Computed values

Within r2SCAN + Boltzmann transport with a constant relaxation time, ZrTi2H4 [Fd-3m] (r2SCAN structure) (remark: this method missed its lab check on Hall coefficients for a constant mean free path; its Fermi surface is small, so slight doping could change this greatly) is found to have an initial slope dρ_H/dB of the ordinary Hall resistivity at 295 K (negative if electron-like) of 21.3 ×10⁻¹⁰ m³/C.
delta′-niobium nitride was studied in PBEsol + Boltzmann transport with electron-phonon scattering (remark: the same calculation in r2SCAN missed its lab check on Hall coefficients for a constant mean free path), where its ordinary Hall coefficient for B ∥ a and ωcτ ≪ 1 at 295 K (RH < 0 for electrons) equals 1.52 ×10⁻¹⁰ m³/C, its ordinary Hall resistivity per unit field ρH/B at 295 K for weak B along c (negative for electron-like conduction) equals -1.43 ×10⁻¹⁰ m³/C, its 295 K ordinary Hall coeff. (low field, avg. over directions, − for electrons, + for holes) equals 0.533 ×10⁻¹⁰ m³/C and its lattice-scattering-limited Hall mobility at 295 K based on averages over directions equals 3.7 cm² V⁻¹ s⁻¹.
Within r2SCAN + Boltzmann transport with a constant mean free path, Y3Os [Pnma] (r2SCAN structure, axes c < a < b) (remark: this method missed its lab check; the bands' parts of the mean Hall coefficient nearly cancel, so unequal scattering could change even its sign) is found to have an ordinary Hall coefficient for B ∥ a and ωcτ ≪ 1 at 295 K (RH < 0 for electrons) of -0.693 ×10⁻¹⁰ m³/C, an initial slope dρ_H/dB of the ordinary Hall resistivity for B ∥ b at 295 K (negative if electron-like) of -12.5 ×10⁻¹⁰ m³/C, an ordinary Hall resistivity per unit field ρH/B at 295 K for weak B along c (negative for electron-like conduction) of -2.47 ×10⁻¹⁰ m³/C and a 295 K ordinary Hall coeff. (low field, avg. over directions, − for electrons, + for holes) of -5.23 ×10⁻¹⁰ m³/C.
ZrCo3B2 [P6/mmm] (r2SCAN lattice parameters and atomic positions) was studied in HSE06 + Boltzmann transport with a constant relaxation time (remark: the same calculation in r2SCAN missed its lab check on Hall coefficients for a constant mean free path; the lattice has imaginary phonons at 295 K in one or more functionals; the mean Hall coefficient's sign depends on the scattering that is assumed; so anisotropic that a polycrystal's value can lie far from the mean), where its ordinary Hall coefficient for B ∥ a and ωcτ ≪ 1 at 295 K (RH < 0 for electrons) equals 0.538 ×10⁻¹⁰ m³/C, its ordinary Hall resistivity per unit field ρH/B at 295 K for weak B along c (negative for electron-like conduction) equals 0.072 ×10⁻¹⁰ m³/C and its 295 K ordinary Hall coeff. (low field, avg. over directions, − for electrons, + for holes) equals 0.383 ×10⁻¹⁰ m³/C.